Calculated properties

[MACE-MPA-0 (machine-learned potential)] SnPbHgO2Cl2 in Cm (remark: doubtful: the cell and its end members may not have kept one structure): mixing enthalpy with respect to C2/m Pb2HgO2Cl2 and C2/m Sn2HgO2Cl2 = -4.746 meV/atom